Simulation summary

crystal; system; theory; remark; Arrhenius-form activation energy for release of the gaseous product from the surface at 250 °C [eV]; log10 of the desorption rate constant of the gaseous product in s⁻¹ at 250 °C
adsorbate-free amorphous HfO2; "reaction [C4H9S]* + Hf(NMe2)4 → NMe2* + [C4H9S]Hf(NMe2)3 (Hf(NMe2)4 = tetrakis(dimethylamido)hafnium) at a full inhibitor layer of butanethiol (bound by BuSH → C4H9S* + H*; 0.8 per nm²), 1.19 nm² cell, gas at 10 Pa"; transition-state theory on ωB97M-V//r²SCAN+rVV10; "not checked against measurements; in the adsorbed product the ligand only bridges to the surface; one patch of a glass that a learned potential made; with estimated vibrations"; 1.64; 6.6
methylated amorphous SiO2 (a model of SiOCH), with 2.8 Si-CH3 and 1.4 OH per nm², carrying the product of O-H* + CoCp2 → O-Co(C5H5)* + CpH; reaction Co(C5H5)* + H2 → CoH* + CpH, 1.45 nm² cell, gas at 10 Pa; transition-state theory on HSE06-D3(BJ)//r²SCAN+rVV10; "not checked against measurements; one patch of a glass that a learned potential made; the precursor's own reaction is doubtful; the slab may have a lower form"; 0.93; 9.3